Computed values

Task: estimate the AM05 result for SiO2 in I4_1/amd, no. 141.
Answer: energy relative to the rutile phase 56.16 meV atom⁻¹